Simulation summary

| Crystal | Space group | Case | Functional | Remark | Result |
|---|---|---|---|---|---|
| Ca1 O6 V2 | P-31m, no. 162 | - | DFT-r2SCAN | - | volume per atom 11.8 Å³/atom |
| La1 P2 Sc1 | R-3m, no. 166 | - | DFT-HSE06 | - | average DOS within approximately ±0.2 eV of the Fermi level 0.059 states/eV per atom |
| O1 P1 Pt1 Y1 | P4/nmm, no. 129 | - | mBEEF | doubtful: it includes the strain energy of another functional's geometry | E_f -2.03 eV per atom |
| Pb4 S4 Sn1 Te1 | I4mm, no. 107 | - | PET-OMAD-S (machine-learned potential) | - | E_f -0.46 eV per atom |
| Ag5 In4 Ni1 | C2/m, no. 12 | -1.2% biaxial strain in the (001) plane | DFT-HSE06 | - | theoretical Eg 0.00 eV |
| Al8 Cu1 | I4/mmm, no. 139 | - | PET-OMat-S (machine-learned potential) | - | elastic tensor component C44 27.56 GPa; Poisson's ratio (Hill) 0.348; polycrystalline longitudinal sound velocity 5.926 km s⁻¹; shear sound speed (polycrystalline) 2.864 km s⁻¹; θD from the mean sound velocity 381.9 K |
| Co1 Ni1 | Pmma, no. 51 | at 5 GPa | EAM (force field) | - | volume per atom 10.7 Å³/atom |
| LiBiO3 | R3c | on the lattice of LiNbO3 | DFT (LDA) | - | electron effective mass m* 0.44 m_0 |
| Mo | Fd-3m | - | MS2 | - | average DOS within approximately ±0.2 eV of the Fermi level 1.397 states/eV per atom |
| ordered In0.5Al1.5NAs | Cm, no. 8 | - | DFT-r2SCAN | - | min. In–1NN distance 2.211 angstrom; distance from indium to the furthest atom in its first coordination sphere 2.211 angstrom |
| TlNbF8 | Amm2 | - | N12 | doubtful | hole effective mass (harmonic mean over directions) 1.081 m_0 |
| Hg2 Pb2 Se5 Sn1 | I4mm, no. 107 | - | N12 | - | E_f -0.25 eV per atom |